ZnTi5N6 (zinc titanium nitride) [C2/m], (131) surface by r2SCAN → E_vac − EF 2.93 eV
Ga4SnSb2Se [I-42m] by AMSET without the carriers' screening of phonons (r2SCAN's bands fitted to HSE06's, with spin-orbit coupling) → p-type carrier mobility at 600 K computed with AMSET 116 cm²/(V s), Seebeck coefficient calculated with AMSET at 600 K and a hole concentration of 10¹⁹ cm⁻³ 348 μV K⁻¹, AMSET hole mobility along the second-best axis at 600 K 109 cm²/(V s), inverse hole lifetime due to polar phonons in the impurity-free crystal at 600 K 28.9 per ps, fraction of hole scattering due to polar phonons in the pure crystal at 600 K 83 %, p-type power factor anisotropy at 600 K (AMSET, best-axis peak over worst-axis value at the same doping) 1.0
NiAs-type palladium antimonide by r2SCAN → magnetization M 0.00 μ_B/atom
NaBa2ReO6 (sodium barium rhenium oxide) [I4/m] by HSE06 → computed direct gap Eg^dir 3.39 eV
ZnP4 [P41212] by r2SCAN+rVV10 → mean atomic volume 18.1 Å3/atom
antipovite (Cu5O2(PO4)2), temperature: 300 by Boltzmann equation in r2SCAN+U → mean phonon Γ/ω (r2SCAN+U, 300 K) 5.8 %, relative coherence contribution to the lattice thermal conductivity at 300 K (r2SCAN+U) 32.16 %
Zn(N3)2 [P21/c], (010) surface by r2SCAN+rVV10 → IP 7.33 eV
Rh5Pt2 [C2/m] by r2SCAN → crystallographic density Dx 15.16 g/cm³, decomposition energy ΔEd (compound minus competing phases) 0 meV atom⁻¹, cohesive energy of the solid 5.53 eV atom⁻¹, N(EF) 1.42 per eV per atom
ScInTe3 (scandium indium telluride) [Cmc21] by DD-RSH-CAM with spin-orbit coupling → computed bandgap energy 1.20 eV
V2AgN (vanadium silver nitride) [P63/mmc] by r2SCAN → crystallographic density Dx 7.50 g/cm³, decomposition energy ΔEd (compound minus competing phases) 227 meV atom⁻¹, cohesive energy of the solid 4.84 eV atom⁻¹, N(EF) 0.42 per eV per atom
Mg2CdS3 (magnesium cadmium sulfide) [P-3m1] by HSE06 → computed direct gap Eg^dir 3.45 eV, computed Eg (with SOC) 2.72 eV
Ag2Br3 (silver bromide) [R-3c] by r2SCAN+rVV10 → magnetization M 0.00 μ_B/atom
Ca3AgHf3F20 [P63/m] by r2SCAN (remark: without LO-TO splitting) → highest optical phonon frequency at Γ 629 cm^-1
Pt3Pb2Te2 [Pmmn] by r2SCAN+rVV10 → magnetization M 0.00 μ_B/atom
Ir2ZrSi (iridium zirconium silicide) [Cmcm] by r2SCAN → r2SCAN plasma frequency 3.29 eV, ρ(300 K) for 8 nm × 8 nm wire from r2SCAN 38.3 μΩ cm, phonon-limited resistivity at 77 K from the Ziman formula (r2SCAN) 9.39 μΩ cm, Drude relaxation time at 300 K (r2SCAN) 8.6 fs, temperature coefficient of resistivity (TCR) due to electron-phonon scattering at 300 K, calculated with r2SCAN 0.357 % per K, ratio of the largest to the smallest principal resistivity calculated with r2SCAN 3.16
1T-silicon ditelluride by r2SCAN, intrinsic part, bands filled at 300 K → collinear spin Hall conductivity from r2SCAN with spins parallel to the spin current 69 ħ/e S/cm, r2SCAN SHC 119 ħ/e S/cm